Computed values

[WC] Mg3AuZn8 (R3m), Ga on the Zn site (site 2 of 4), 12.5% Ga substitution: D(E) averaged from about 0.4 eV below to about 0.4 eV above E_F = 0.255 states/eV per atom